Computed values

Task: estimate the HSE06//r²SCAN+rVV10 result for the removal of one surface atom as HfF4(g) on reorganized amorphous HfO2 surface with fluorine after HF adsorption to a coverage of 6.7 nm⁻² (A = 1.20 nm² per surface cell) (remark: not checked against measurements; a rebuilt layer, which a real surface needn't reach; an upper bound; one patch of a glass that a learned potential made).
Answer: lowest-energy removal cost among the sites examined, any ligands taken off the surface 2.15 eV

Q: What does r²SCAN+rVV10 give for the removal of one surface atom as Pt(g) on initially bare Pt(111), after adsorbing 15.0 O per nm² (0.80 nm² cell) (remark: not checked against measurements; a rebuilt layer, which a real surface needn't reach; an upper bound; r2SCAN+rVV10's magnetism here may be an artefact)?
A: The lowest-energy removal cost among the sites examined, any ligands taken off the surface is 6.87 eV.

Task: estimate the r²SCAN+rVV10 result for the removal of one surface atom as GeHCl2(g) on bare buckled-dimer Ge(100), p(2×2) cell, following HCl adsorption to 6.3 × 10¹⁴ molecules cm⁻² (A = 1.28 nm² per surface cell) (remark: not checked against measurements; a rebuilt layer, which a real surface needn't reach; an upper bound).
Answer: lowest-energy removal cost among the sites examined, any ligands taken off the surface 2.57 eV

Q: What does r²SCAN+rVV10 give for the removal of one surface atom as WF5(g) on F-covered W(110) at a coverage of 21.2 F atoms/nm², starting from the clean surface (A = 0.85 nm² per surface cell) (remark: not checked against measurements; a rebuilt layer, which a real surface needn't reach; an upper bound)?
A: The lowest-energy removal cost among the sites examined, any ligands taken off the surface is 1.85 eV.

Task: estimate the RPBE//r²SCAN+rVV10 result for the removal of one surface atom as SiCl2(g) on bare buckled-dimer Si(100), p(2×2) cell, following HCl adsorption to 1.7 × 10¹⁴ molecules cm⁻² (A = 1.18 nm² per surface cell) (remark: not checked against measurements; an upper bound).
Answer: lowest-energy removal cost among the sites examined, any ligands taken off the surface 4.25 eV

Task: estimate the r²SCAN+rVV10 result for the removal of one surface atom as AlF3(g) on reorganized amorphous Al2O3 surface with fluorine after HF adsorption to a coverage of 1.8 nm⁻² (A = 1.11 nm² per surface cell) (remark: not checked against measurements; a rebuilt layer, which a real surface needn't reach; an upper bound; one patch of a glass that a learned potential made).
Answer: lowest-energy removal cost among the sites examined, any ligands taken off the surface 3.27 eV

Task: estimate the r²SCAN+rVV10 result for the removal of one surface atom as Ti(g) on initially bare TiN(100), after replacing 2.8 N per nm² by 3 Cl each (0.71 nm² cell) (remark: not checked against measurements; a rebuilt layer, which a real surface needn't reach; an upper bound).
Answer: lowest-energy removal cost among the sites examined, any ligands taken off the surface 6.79 eV

Q: What does rev-vdW-DF2//r²SCAN+rVV10 give for the removal of one surface atom as CH4(g) on initially bare diamond(100), with symmetric dimers (2×1), after adsorbing 23.7 H per nm² (1.01 nm² cell) (remark: not checked against measurements; a rebuilt layer, which a real surface needn't reach; an upper bound; r2SCAN+rVV10's magnetism here may be an artefact)?
A: The lowest-energy removal cost among the sites examined, any ligands taken off the surface is 2.92 eV.